Formula & Symmetry & System & Theory & Remark & Mean atomic volume [Å³ per atom] \\
\hline
CoTeI & P21/m & - & vdW-DF2 & - & 28 \\
trigonal NaScSe2 & #156 & - & DFT-PBEsol & - & 25 \\
hexagonal Ti3Pd2PtIn3 & #189 & +2.4% uniaxial strain along [0001] & PET-OMat-S (machine-learned potential) & - & 18 \\
hexagonal Ti2ZrRuN4 & #187 & - & HISS & - & 10 \\
trigonal Ta2CSeTe & #156 & - & DFT (LDA) & - & 17 \\
trigonal HgB2C8N8 & #164 & at 1 GPa & r2SCAN+D3(BJ) & - & 16 \\
orthorhombic Zr2CrMnCo2 & #63 & +1.5% biaxial strain in the (100) plane & DFT-PBEsol & doubtful & 14 \\
Sc5AgS8 & F-43m & - & DFT-r2SCAN & - & 22 \\